α-quartz SiO₂, interstitial Li atom (Liᵢ), charge 0, spin 1/2, about C1 symmetry, nucleus: O with 2 Si at 1.60 to 1.76 Å and 1 Li at 1.82 Å, 1.76 Å from the atom with the most spin
functional: HSE
remark: this charge is never the stable one; its structure isn't quite that of the measured centre
p-orbital spin population in the atom's PAW sphere: 0.062 electrons

alpha-Al₂O₃, interstitial O paired with interstitial O (Oᵢ–Oᵢ), charge +2, spin 1, about C1 symmetry, nucleus: O with 1 O at 1.38 Å and 2 Al at 1.84 to 1.85 Å, part of the defect, 2.07 Å from the atom with the most spin
functional: HSE
p-orbital spin population in the atom's PAW sphere: 0.188 electrons

InGaZnO4 [P2/m], Sn on In's site next to a vacancy of Zn, Ga and Zn ordered in rows, charge 0, spin 1/2, on the In site with 6 O at a mean 2.19 Å, about C1 symmetry, nucleus: O with 2 Ga at 1.87 to 2.17 Å and 2 Zn at 2.00 to 2.02 Å, 2.53 Å from the atom with the most spin
functional: HSE
remark: this charge is never the stable one
p-orbital spin population in the atom's PAW sphere: 0.070 electrons

ordered Hf₀.₅Zr₀.₅O₂ [Pc], La substituting for Zr (La_Zr), polar orthorhombic phase, Hf and Zr in alternate (001) planes, charge +2, spin 3/2, about C1 symmetry, nucleus: O with 2 Hf at 2.08 to 2.09 Å, 1 O at 2.29 Å and 1 La at 2.43 Å, 4.4 Å from the atom with the most spin
functional: HSE
remark: a lower, rearranged state exists; the ground state is unsure; the defect's images may have set the spin's place
p-orbital spin population in the atom's PAW sphere: 0.318 electrons

4H-SiC, O substituting for C paired with a missing C atom (O_C–v_C), 4H polytype, charge -1, spin 1/2, on the hexagonal site of C and the quasi-cubic site of C, about Cs symmetry, nucleus: O with 3 Si at 1.81 to 1.85 Å, part of the defect, 2.83 Å from the atom with the most spin
functional: HSE
p-orbital spin population in the atom's PAW sphere: 0.006 electrons

monoclinic HfO₂ [P2₁/c], In substituting for Hf (In_Hf), charge +1, spin 1, about C1 symmetry, nucleus: O with 2 Hf at 2.07 to 2.10 Å, 1 O at 2.32 Å and 1 In at 2.50 Å, 2.98 Å from the atom with the most spin
functional: HSE
remark: a lower, rearranged state exists
p-orbital spin population in the atom's PAW sphere: 0.512 electrons

beta-Si₃N₄ [P6₃/m], O substituting for N paired with a missing N atom (O_N–v_N), charge -1, spin 1/2, on the N site with 3 Si at a mean 1.73 Å and the N site with 3 Si at a mean 1.74 Å, about Cs symmetry, nucleus: O with 2 Si at 1.64 to 1.65 Å, part of the defect, 2.77 Å from the atom with the most spin
functional: HSE
p-orbital spin population in the atom's PAW sphere: 0.009 electrons

wurtzite GaN, O substituting for N paired with a missing Ga atom (O_N–v_Ga), charge 0, spin 1, about Cs symmetry, nucleus: N with 3 Ga at 1.92 to 1.93 Å, with the most spin, mean of 2 alike
functional: HSE
remark: the ground state is unsure
p-orbital spin population in the atom's PAW sphere: 0.533 electrons